{"compound": "intermetallic CoRh2Pt2", "space_group": "P4/mmm", "method": "DFT-r2SCAN", "remark": "the magnetic order is undecided", "net magnetic moment μ [μB per atom]": 0.0}
{"compound": "intermetallic GdNiZn", "space_group": "P-62m", "method": "DFT-PBE", "net magnetic moment μ [μB per atom]": 0.0}